Computed values

Crystal & Space group & Theory & Volume [Å³ per atom] \\
\hline
CaAlZr$_{6}$N$_{8}$ & P3m1 & r²SCAN & 12.2 \\